1. nickel sulfide (Ni3S) (C2/m, #12): optB88-vdW theoretical band gap 0.0 eV